PBEsol predicts that Lu2AlNbO7 in Cm (-0.8% biaxial strain in the (001) plane) has an energy relative to the unstrained cell of 1.270 meV/atom and a mean in-plane stress, positive in tension of -1.628 GPa.

AM05 predicts that trigonal Co4 Nb1 Ta1 in P-3m1, No. 164 has a net magnetic moment of 0.4 μB/atom.